CsRhSeS in R3m was studied in MACE-MPA-0 (machine-learned potential), where its CsRhSe2–CsRhS2 mixing energy (R-3m endmembers as reference) equals 6.188 meV atom⁻¹.